compound; space group; functional; pressure coefficient of the band gap dE_g/dP [meV/GPa]; theoretical slope of E_g versus the natural logarithm of volume [eV]; theoretical direct band gap deformation potential ∂E_g,dir/∂ln V [eV]; relative change in magnetic moment per unit volumetric strain, (dM/M)/(dV/V); inverse volume compressibility [GPa]
monoclinic nickel phosphorus trisulfide; #12; r²SCAN+rVV10; -29.5; 0.89; 1.02; 0.10; 30.1